{"compound": "Ge", "space_group": "P63/mmc", "system": "(0001) surface, 17.4 Å film", "method": "LDA (VWN)", "density of states within about 0.2 eV of the Fermi energy [states/eV per atom]": 0.380}
{"compound": "monoclinic Mo5Nb", "space_group": "P2/m, #10", "system": "(100)-oriented surface, 8.3 Å thin film", "method": "r²SCAN", "surface energy per unit area [J/m²]": 3.31}
{"compound": "orthorhombic FeMoP", "space_group": "Pnma, #62", "method": "PBE", "remark": "doubtful: it includes the strain energy of another functional's geometry", "ΔH_f [eV atom⁻¹]": -0.54}
{"compound": "beta-NaFeO2-type MgN2Si", "system": "(010)-oriented surface, 16.2 Å thin film", "method": "PET-OMat-S (machine-learned potential)", "surface energy per unit area [J/m²]": 1.95}
{"compound": "SeTeW", "system": "Sb atom occupying a W lattice site (Sb_W) in a sheet, site fraction 1/12", "method": "r2SCAN+D3(BJ)-ATM", "remark": "doubtful", "M_tot per cell [μB]": 1}
{"compound": "RuNiAl4", "space_group": "R-3m", "system": "(11-20) surface, 8.1 Å film", "method": "PBEsol", "density of states within about 0.2 eV of the Fermi energy [states/eV per atom]": 0.469}
{"compound": "AlB2-type B2Ti", "space_group": "P6/mmm, #191", "system": "(11-20)-oriented surface, 9.1 Å thin film", "measured": "B2Ti (P6/mmm): work function 3.95 eV (Richardson constant 35 A/cm2/K2, thermionic emission)", "method": "PBEsol", "WF [eV]": 4.64}
{"compound": "hexagonal close-packed Al", "system": "(10-10)-oriented surface, 12.3 Å thin film", "method": "PBEsol", "mean nearest-neighbour distance [angstrom]": 2.799, "slab thickness between the outermost nuclei [angstrom]": 10.39, "shortest interatomic distance [angstrom]": 2.785}
{"compound": "Fe3Ni2", "space_group": "Fmmm", "system": "(010) surface, 3.8 Å film", "method": "PBE", "density of states within about 0.2 eV of the Fermi energy [states/eV per atom]": 1.137, "spin polarization near the Fermi level [%]": -70.80, "maximum local spin moment [μB]": 2.830}
{"compound": "β-cristobalite O2Si", "space_group": "I-42d, #122", "system": "(110)-oriented surface, 8.8 Å thin film", "measured": "O2Si (amorphous): mean surface energy 0.26 J/m² (296 K, total surface energy (enthalpy), heat of solution)", "method": "PBE+D3(BJ)", "remark": "doubtful: it includes the strain energy of another functional's geometry", "surface energy per unit area [J/m²]": 2.04}
{"compound": "Pd2Ni3", "space_group": "Immm", "system": "(001) surface, 13.5 Å film", "method": "PBE", "mean nearest-neighbour distance [angstrom]": 2.498, "slab thickness between the outermost nuclei [angstrom]": 11.89, "shortest interatomic distance [angstrom]": 2.418}
{"compound": "rhombohedral ordered Zr0.5Ti0.5N", "space_group": "R-3m, #166", "method": "PBE", "lattice parameter a [angstrom]": 3.139, "c-axis length [angstrom]": 15.29}
{"compound": "MgAl2O4 spinel", "space_group": "Fd-3m", "measured": "formation enthalpy -2299.1 kJ/mol, or -3.4041 eV/atom (298.15 K, oxide melt solution calorimetry)", "method": "r2SCAN+D3(BJ)-ATM", "ΔH_f [eV atom⁻¹]": -3.29}
{"compound": "Ru3Rh", "space_group": "Pmmn", "method": "SevenNet-l3i5 (machine-learned potential)", "remark": "without LO-TO splitting", "maximum zone-center phonon frequency (no LO-TO splitting) [1/cm]": 230}
{"compound": "corundum-type Ga2O3", "system": "(0001)-oriented surface, 4.5 Å thin film", "measured": "Ga2O3 (C2/m): electron affinity 4 eV", "method": "HSE06@PBE", "electron affinity χ [eV]": 3.35}
{"compound": "orthorhombic Al3As2P", "space_group": "C222, #21", "method": "PBE", "calculated largest energy gap near the Fermi level [eV]": 1.345, "calculated ε(lowest unoccupied) − ε(highest occupied) [eV]": 1.345}
{"compound": "Cd2STe", "space_group": "P3m1", "system": "In substituting for Cd (next to 3 S and 1 Te), under +3% of biaxial strain in the (0001) plane (on the ordered crystal's own axes), 1 in 18", "method": "PBEsol", "lattice parameter a [angstrom]": 4.477, "c-axis length [angstrom]": 6.971, "mean dopant–neighbour distance over the 4 closest atoms [angstrom]": 2.748, "relative change in volume per atom [%]": 0.191}
{"compound": "Ge3Mg2O8", "system": "(100)-oriented slab, thickness ≈ 10 Å, indices referred to the ordered cell", "method": "PBE+D3(BJ)", "E_vac − E_VBM [eV]": 5.49}
{"compound": "Ti2CO", "space_group": "R-3m", "method": "PBEsol", "remark": "without LO-TO splitting", "maximum zone-center phonon frequency (no LO-TO splitting) [1/cm]": 699}
{"compound": "trigonal Al3GaIn2N6", "space_group": "P3m1, #156", "system": "S atom occupying a N lattice site (S_N) (site 4 of 6), site fraction 1/18", "method": "PBE", "calculated largest energy gap near the Fermi level [eV]": 0.694, "calculated ε(lowest unoccupied) − ε(highest occupied) [eV]": 0.000}
{"compound": "trigonal Al3CoRu2", "space_group": "P-3m1, #164", "method": "PET-OMat-S (machine-learned potential)", "mixing energy relative to RuAl and CoAl in the Pm-3m structure [meV per atom]": -7.734}
{"compound": "orthorhombic NTiZr", "space_group": "Pmn21, #31", "system": "(100)-oriented surface, 6.3 Å thin film", "method": "PBE", "density of states within about 0.2 eV of the Fermi energy [states/eV per atom]": 0.997}
{"compound": "trigonal CdSeTeZn", "space_group": "P3m1, #156", "system": "(11-20)-oriented surface, 8.5 Å thin film", "method": "LAK", "remark": "doubtful: it includes the strain energy of another functional's geometry", "surface energy per unit area [J/m²]": 0.12}
{"compound": "cubic Cd8SSe6Te", "space_group": "F-43m, #216", "method": "PBE", "ρ_calc [g/cm3]": 5.286, "mean nearest-neighbour distance [angstrom]": 2.663, "lattice parameter a [angstrom]": 12.44, "average distance d_avg from S to the 4 nearest atoms [angstrom]": 2.617, "average distance d_avg from Te to the 4 nearest atoms [angstrom]": 2.799}
{"compound": "monoclinic CNa2O3", "system": "B atom occupying a C lattice site (B_C), with 25% boron", "method": "PBEsol", "lattice parameter a [angstrom]": 8.886, "unit cell dimension b [angstrom]": 5.333, "c-axis length [angstrom]": 6.009, "mean dopant–neighbour distance over the 3 closest atoms [angstrom]": 1.365, "relative change in volume per atom [%]": 1.017}
{"compound": "w-BN", "space_group": "P63mc", "system": "(10-10) surface, 6.6 Å film", "method": "PBE", "E_vac − E_VBM [eV]": 5.73}
{"compound": "orthorhombic MoSSe", "space_group": "Pnma, #62", "system": "neutral Se-on-S antisite defect (Se_S), 24-atom supercell, referenced to the pure elements", "method": "optB88-vdW", "remark": "doubtful: it includes the strain energy of another functional's geometry", "E_f [eV]": 0.74}
{"compound": "rock-salt NY", "system": "(110)-oriented surface, 5.1 Å thin film", "method": "PBEsol", "WF [eV]": 2.84}
{"compound": "α-cristobalite GeO2", "space_group": "P41212", "system": "(100) surface, 9.9 Å film", "method": "PBEsol", "surface energy per unit area [J/m²]": 0.46}
{"compound": "orthorhombic ordered NiGe0.25Si0.75", "space_group": "Pmm2, #25", "method": "PBEsol", "ΔH_f [eV atom⁻¹]": -0.47}
{"compound": "orthorhombic AlInN4Sc2", "space_group": "Pmm2, #25", "method": "rev-vdW-DF2", "reciprocal of the direction-averaged inverse hole effective mass [m_0]": 0.577}
{"compound": "WMo3Se4Te4", "space_group": "P3m1", "system": "Bi substituting for Te (site 2 of 4), 1 in 12", "method": "LDA", "remark": "doubtful: it includes the strain energy of another functional's geometry", "substitutional energy [eV]": 1.32}